Simulation summary

At the RPBE//rev-vdW-DF2 level, dissociation of adsorbed cyclo[CH(SiI2)CHCHCHCH] into cyclo[CH(SiI)CHCHCHCH]* and I* on Ni/Si-terminated NiSi(111) (remark: not checked against measurements) shows an energy of reaction with all species adsorbed separately of -0.44 eV. At the DFT-r2SCAN level, a self-supporting film (orientation (111), thickness 0.83 nm) of cubic copper (space group Fm-3m) (thickness of 4 atomic planes) shows a Fermi-level DOS per atom of 0.313 states/(eV atom). At the ωB97X-D3(BJ) level, the gas-phase oxidative addition Rh(C2H4)(acac) + Si2H6 → Rh(C2H4)(SiH3)2(acac) (acac: acetylacetonate) shows a S(TS) − S(separated reactants) at 298 K and 1 bar on the singlet spin surface of -177.7 J/(mol K) and a vibrational zero-point component of Δ‡H on the singlet PES referenced to the separated reactants of 4.5 kJ mol⁻¹. According to DFT-r2SCAN, RuAl (CsCl prototype), Σ3 (112)[1-10] symmetric tilt grain boundary, Sn on Ru site (solute replacing Ru at 1.3 Å from the GB plane, coverage of 1 atom per 0.87 nm²) (remark: not checked against measurements; the host has moments that may be an artifact) has an energy of the segregated solute minus that of the solute on a substitutional site in bulk RuAl of -0.60 eV. At the transition-state theory on HSE06-D3(BJ)//r2SCAN+rVV10 level, the ligand transfer F* + BCl3 → Cl* + BFCl2, which hands Cl to a top Al atom (originally bonded to 6 F) on α-AlF3(01-12) at its sixfold site (1.92 nm² cell) (remark: r2SCAN+rVV10 missed its lab check on barriers; a lower path may exist) shows a log10 of the gas-surface reaction rate per open site in s⁻¹ at 1 Torr and 150 °C, gas phase as the initial state of 1.3, a log10 of the gas-surface reaction rate per open site in s⁻¹ at 1 Torr and 250 °C, gas phase as the initial state of 1.1 and a log10 of the gas-surface reaction rate per open site in s⁻¹ at 1 Torr and 350 °C, gas phase as the initial state of 1.0. At the HSE06-D3(BJ)//r2SCAN+rVV10 level, the etch reaction GaF3(s) + HNMe2(g) → GaF2(NMe2)(g) + HF(g) of GaF3 in its bulk form (space group R-3c) (remark: only r2SCAN+rVV10 has a lab check's verdict) shows an overall ΔE per removed atom of 2.72 eV. At the optB88-vdW//r2SCAN+rVV10 level, (cyclopentadienyl)tris(dimethylamido)hafnium adsorbed on a full inhibitor layer of trimethoxy(propyl)silane (bound by Si(nPr)(OMe)3 → SiC6H15O3* + ½ H2; 1.9 per nm²) on bare (0001) face of ruthenium (1.57 nm² supercell) (remark: not checked against measurements) shows a molecular E_ads, negative for exothermic adsorption of -0.97 eV. At the r2SCAN-D4//ωB97X-D3(BJ) level, the gas-phase dissociative electron attachment e⁻ + NbF2Cl3 → NbF2Cl2 + Cl⁻ (remark: not checked against measurements) shows a thermochemical threshold at 0 K of -0.07 eV. At the LAK on r2SCAN geometries level, an O atom (bonded to 1 In, 1 Ga and 2 Zn; 3.21 Å from the defect) at interstitial H (charge -1; as a hydroxyl; nearest metals Zn at 2.6 Å, Zn at 2.7 Å, In at 2.7 Å, In at 2.9 Å and Zn at 3.4 Å) in InGaZnO4 (amorphous) (remark: such values missed their lab check; a learned potential made the glass; it may ionize in a larger cell; metals trap two of the electrons, and in HSE06 such forms are almost never as stable as charge +1) shows a ¹⁷O C_Q of 3.29 MHz. At the ωB97M-V//ωB97X-D3(BJ) level, the gas-phase dissociation ZrCl2(NMe2)⁻ → ZrCl(NMe2)⁻ + Cl (remark: not checked against measurements) shows a fragmentation energy at 0 K of 5.39 eV. At the transition-state theory on rev-vdW-DF2//r2SCAN+rVV10 level, the reaction SiMe2(NMe2)2 → SiMe2(NMe2)* + NMe2* (SiMe2(NMe2)2 = bis(dimethylamino)dimethylsilane) on bare TiN(100) (1.16 nm² cell, gas at 10 Pa) (remark: this method missed its lab check on sticking probabilities) shows an Arrhenius activation energy for reaction from the adsorbed state (250 °C) of 0.96 eV, a log10[k(250 °C)/s⁻¹] for the adsorbed precursor state reacting of 1.8, a log10(k_−1/s⁻¹) for the reverse step at 250 °C of 0.2 and a log10 of the forward rate per site in s⁻¹ at 250 °C, ignoring the reverse reaction of -4.2. At the r2SCAN+rVV10 level, single Mn atom on a pristine 2D InSe sheet, one monolayer thick and freestanding (adsorbed state, relaxed) shows a net Bader charge of Mn of 0.77 e and a closest Mn–Se distance of 2.68 Å. According to DFT-r2SCAN, ZrO2 with the monoclinic P21/c structure, Sb acceptors on 12.5% of the cation sublattice, O-site vacancies (3.12%) providing charge compensation (no applied stress, one SQS realization with cell contents Zr28Sb4O62) (remark: not checked against measurements) has a ⟨ε_∞⟩ of 5.05. At the r2SCAN + T-matrix and Boltzmann transport level, a vacancy on P's site in zinc-blende GaP (space group F-43m) (charge +3, no free-carrier scattering, 1e20 defects/cm³) (remark: this method missed its lab check on dopants that give free carriers; the defect's scattering is probably a little low; a lower structure may have been missed; this charge state may not be the stable one) shows a lattice thermal conductivity κ_L at 200 K of 37.6 W/(m K), a lattice thermal conductivity κ_L at 400 K of 22.2 W/(m K) and a lattice thermal conductivity κ_L at 600 K of 16.4 W/(m K). At the harmonic transition-state theory on optB88-vdW//rev-vdW-DF2 level, BN* → B* + N* on Al/Rh-terminated RhAl(110) (remark: the same calculation in rev-vdW-DF2 missed its lab check on barriers) shows a lg(k_fwd/s⁻¹) at 200 °C of -5.6, a lg(k_fwd/s⁻¹) at 300 °C of -2.3, a lg(k_fwd/s⁻¹) at 400 °C of 0.0 and a common logarithm of the rate constant of the back reaction in s⁻¹ per site, at 300 °C and unit coverages of 5.5. At the LAK on r2SCAN geometries level, InGaZnO4 (R3m) with Zr on 11.1% of the In sites (1.4×10²¹ cm⁻³) (crystal with Ga and Zn in separate layers, periodic array of neutral dopants, at the undoped r2SCAN lattice, no spin-orbit coupling) (remark: not checked against measurements) shows a cell volume times rms matrix element of the dopant potential between conduction states separated by 0.73 Å⁻¹ and lying 1.51 eV from the band edge of 36 eV Å³.